monoclinic InAlS3 (#8) by revPBE+D3(BJ) (remark: doubtful: it includes the strain energy of another functional's geometry) → formation energy from the elements -0.92 eV/atom
monoclinic KN3 (#12) by PBEsol → highest zone-center phonon frequency of the computed cell 2205 cm-1
orthorhombic K2NiF4 (#69), neutral hydrogen in an interstitial position (H_{i}), 28-atom supercell by PBEsol → largest host-atom relaxation distance 0.761 Å
rhombohedral MgZnSn2O6 (#146) by PBE → V/N 11.8 Å³/atom
Heusler NbRu2Al, (110) surface plane, film thickness 8.6 Å by LDA → avg. NN distance rNN 2.564 Å, height difference between the highest and lowest nuclei in the film 6.677 Å, minimum atomic pair distance r_min 2.504 Å
trigonal Cd2AsCl (#156) by PBEsol → lowest ω_opt(Γ) (< 0 if imaginary) 30.43 cm-1
trigonal InAlP2 (#156), lead substitutional on aluminum (Pb_{Al}), substituted fraction x = 1/9 by LDA (remark: doubtful: it includes the strain energy of another functional's geometry) → ΔE_sub 2.15 eV
Ba2PtAuAs2 (P-6m2), neutral Au vacancy, 24-atom cell, from the pure elements by PW91 (remark: doubtful: it includes the strain energy of another functional's geometry) → E_f 1.04 eV